Computed values

According to HSE06, CsVCl<sub>6</sub> (#216) (remark: doubtful: it includes the strain energy of another functional's geometry) has an E<sub>form</sub> of -1.3 eV per atom.
At the PBEsol level, LaAg<sub>2</sub>Cd<sub>2</sub> (#139) shows an E<sub>form</sub> of -0.2 eV per atom.
At the rMS-RPBEl level, La3SO3 (R-3) (remark: doubtful: it includes the strain energy of another functional's geometry) shows an E<sub>form</sub> of -3.0 eV per atom.
According to r2SCAN, SrCaNI (#166) has an E<sub>form</sub> of -1.4 eV per atom.
According to PET-OMat-S (machine-learned potential), CePtIn2 (Cmcm) has an E<sub>form</sub> of -0.7 eV per atom.
According to rVV10, zinc molybdenum oxide (ZnMoO<sub>4</sub>) (#15) has an E<sub>form</sub> of -1.9 eV per atom. In experiments on ZnMoO4 (P-1), the formation enthalpy is -1139.7 kJ/mol.
At the PET-MAD-S 1.6 (machine-learned potential) level, Nb<sub>3</sub>MoC<sub>4</sub> (#166) shows an E<sub>form</sub> of -0.5 eV per atom.
At the LAK level, Ca<sub>2</sub>MgNi<sub>4</sub>Al<sub>3</sub> (#115) (remark: doubtful: it includes the strain energy of another functional's geometry) shows an E<sub>form</sub> of -0.3 eV per atom.